Simulation summary

crystal; space group; case; theory; result
Sc2GeSiO7; Cm; +1.6% biaxial strain in the (001) plane, other dimensions held; PBEsol; "mean nearest-neighbor separation 1.764 Å; smallest first-neighbour distance of silicon 1.618 Å; maximum first-shell bond length around silicon 1.668 Å"
Mg₆N₂PSb; P4/mmm; -3.6% uniaxial strain along [110], other dimensions held; PBEsol; "mean nearest-neighbor separation 2.251 Å; smallest first-neighbour distance of antimony 2.894 Å; maximum first-shell bond length around antimony 3.045 Å"
LaRh₅; P6/mmm; on the lattice of LaCo5; PBEsol; "mean nearest-neighbor separation 2.494 Å; average distance from the Rh site to its first coordination shell 2.437 Å"
BaGeO₃; Amm2; on the lattice of BaSiO3; PBEsol; "mean nearest-neighbor separation 1.935 Å; average nearest-neighbor distance at the 4-coordinate Ge site 1.776 Å"
ZrTiSn₂S₈; -; 2D sheet, -3% biaxial strain in its plane; PBE; "mean nearest-neighbor separation 2.490 Å; geometric thickness (center to center of the outermost atoms) 3.073 Å; smallest first-neighbour distance of sulfur 2.441 Å; maximum first-shell bond length around sulfur 2.606 Å"
HfSnS₂Se₂; P3m1; -4.5% biaxial strain in the (0001) plane, other dimensions held; PBE+D3(BJ); "mean nearest-neighbor separation 2.566 Å; smallest first-neighbour distance of selenium 2.645 Å; maximum first-shell bond length around selenium 2.645 Å"
SnPbGe₂; P4̄m2; +1.5% uniaxial strain along [100], other dimensions held; PBE; "mean nearest-neighbor separation 2.738 Å; smallest first-neighbour distance of tin 2.720 Å; maximum first-shell bond length around tin 2.731 Å"
MnFePtNi₉; P4mm; +1.5% shear strain between [001] and [110]; PBEsol; "mean nearest-neighbor separation 2.460 Å; smallest first-neighbour distance of manganese 2.468 Å; maximum first-shell bond length around manganese 2.508 Å"
HfSiN₂O; Cc; on the lattice of GeSiN2O; PBEsol; "mean nearest-neighbor separation 1.712 Å; average nearest-neighbor distance at the 4-coordinate Hf site 2.003 Å"
Sc₂MnSe₄; Fd3̄m; -4.5% uniaxial strain along [001], other dimensions held; PBEsol; "mean nearest-neighbor separation 2.491 Å; smallest first-neighbour distance of scandium 2.644 Å; maximum first-shell bond length around scandium 2.657 Å"
ordered W₀.₅Mo₀.₅S₂; -; 2D sheet, +2% biaxial strain in its plane; PBE; "mean nearest-neighbor separation 2.427 Å; geometric thickness (center to center of the outermost atoms) 3.092 Å; smallest first-neighbour distance of tungsten 2.423 Å; maximum first-shell bond length around tungsten 2.432 Å"
CuInP₂Se₆; -; 2D sheet, +2% uniaxial strain along a shortest lattice vector, other dimensions held; PBEsol; "mean nearest-neighbor separation 2.304 Å; geometric thickness (center to center of the outermost atoms) 3.361 Å; smallest first-neighbour distance of selenium 2.209 Å; maximum first-shell bond length around selenium 2.214 Å"